Computed values

## Ba2CeO4 (I4/mmm)
r²SCAN results
K0: 96 GPa

## CaMgS2 (Pmmn)
r²SCAN results
magnetic moment: 0.00 μB per atom

## Os3Ir2ZnSi4 (R-3m), hydrogen in an interstitial position
r²SCAN results
remark: in a cell of 30 atoms
binding energy of a single interstitial H atom: -1.44 eV
V(host + one H atom) − V(host): 5.6 Å^3

## Na2PtO2 (Immm)
DD-RSH-CAM with spin-orbit coupling results
computed VBM–CBM gap: 4.28 eV

## PtMo12S24 (P3m1)
HSE06+D3 results
ρ: 5.66 g cm⁻³
energy above the lowest-energy combination of other phases: 48 meV/atom

## Ga3AlSe6 (P2/m)
r2SCAN+rVV10 results
E_f: -0.65 eV/atom

## NaCd26Se26I (F-43m)
HSEsol results
E_f: -0.73 eV/atom

## LiRhAl2(11-20) (R-3m)
r²SCAN results
surface energy per unit area: 1.29 J m⁻²

## Ca4TiSn3O12 (R-3)
MS2 results
cell volume per atom: 13.2 Å^3/atom

## RbTl3Cl2F2 (R-3m)
r2SCAN+rVV10 results
modulus of elasticity in shear: 9 GPa
Young's modulus E: 25 GPa

## KV2Mo2O8(AsO4) (P1)
r2SCAN+rVV10 results
maximum local moment m_max: 1.45 μB
magnetization: 0.00 T
ferromagnetic stabilization energy relative to the lowest competing magnetic order: -5 meV per magnetic atom

## In14Ga13Sn2P27 (Pm)
r2SCANh results
E_f: -0.40 eV/atom

## SrLa2Cu2O7 (I4/mmm)
r²SCAN results
modulus of elasticity in shear: 79 GPa
Young's modulus E: 203 GPa

## WIr2 (Pnma)
r²SCAN results
magnetic moment: 0.00 μB per atom

## Ac2SiO4Te (Pbcm)
r2SCAN+rVV10 results
ρ: 7.74 g cm⁻³
energy above the lowest-energy combination of other phases: -61 meV/atom
atomisation energy per atom: 6.62 eV/atom

## Rb3YF6 (Ia-3)
HSE results
computed minimum vertical gap between the valence and conduction bands: 7.81 eV